1. GaSeCl (space group Pmmn): rev-vdW-DF2 median optical transition energy E$_{med}$ 4.472 eV
2. TiAuAl (space group P63/mmc), -1.5% biaxial strain in the (10-10) plane: r²SCAN+SOC electronic density of states near the Fermi level (within about 0.2 eV) 0.825 states/eV per atom, strain energy E$_{s}$ 5.811 meV per atom, mean in-plane stress (negative in compression) -3.873 GPa
3. beryllium silicon nitride (BeSiN$_{2}$) (space group Pmn2$_{1}$): r²SCAN+rVV10 (remark: doubtful: it includes the strain energy of another functional's geometry) E − E(Pna21 ordering) 140.0 meV per atom
4. BiHfMg$_2$O$_6$ (space group R3): SevenNet-0 (machine-learned potential) stiffness matrix element C44 63.98 GPa, Hill-averaged Poisson ratio 0.287, speed of sound (longitudinal, polycrystalline) 5.411 km s⁻¹, isotropic aggregate V$_{S}$ 2.959 km s⁻¹, Debye temperature Θ$_{D}$ from the average sound velocity 424.5 K
5. Sr$_{3}$Mg$_{2}$Ag$_{2}$Bi$_{4}$ (space group P$\bar{3}$m1), -1.2% equibiaxial strain in (0001): SCAN0 theoretical bandgap 0.90 eV
6. Ca$_{2}$MoSeO$_{8}$ (space group I$\bar{4}$), under +5.4% shear between [110] and [001]: r2SCAN strain energy E$_{s}$ 4.641 meV per atom, stress in shear 2.133 GPa
7. Pt3AgCu4 (space group Pmm2), -1% uniaxial strain along [010]: HSE06 volume per atom 14.0 Å3/atom
8. AgSmO$_{2}$ (space group R$\bar{3}$m): HSE06 max. atomic spin moment m$_{s}$ 5.013 μB